First-principles data

Compound	Symmetry	Functional	Result
CuPt2Nb	No. 123	SOGGA	DOS within ~0.2 eV of EF 1.182 states/eV per atom; average Fermi velocity 2.808 10⁵ m/s
ScYNa2Se2S2	No. 10	HSE06 hybrid DFT	hole effective mass mh* harmonically averaged over directions 0.462 mₑ; Hill-averaged shear modulus GH 30.79 GPa; Young's modulus E in the Hill approximation 75.68 GPa; highest zone-center phonon frequency of the computed cell 290.0 cm⁻¹; ΔE_mix vs. P2/m Na2YScSe4 and P2/m Na2YScS4 4.405 meV atom⁻¹; VRH Poisson's ratio 0.229